{"compound": "(101) surface of α-cristobalite SiO2 with a single-silanol density of 4.9 nm⁻²", "system": "surface O atom (bonded to H and Si, and to Al of the adsorbate; donating an H bond to O; level with the adsorbate-free surface's top heavy atom) beside the adsorbed product of the step O-AlMe(OiPr)* + O3 → O-Al(OiPr)(CH2-OOOH)* (earlier: AlMe2(OiPr) monomer binds at O-H and loses Me as CH4), adsorbate coverage of 0.61 per nm²", "method": "PBEsol ΔSCF on r2SCAN+rVV10 geometries", "remark": "its lab check passed, but had no case like this; the product may have lower forms", "core-level O 1s binding energy (from the vacuum level of the adsorbate-free surface, calibrated to one measured line) [eV]": 539.24, "core-level O 1s binding-energy shift (relative to the substrate's own line) [eV]": 1.30}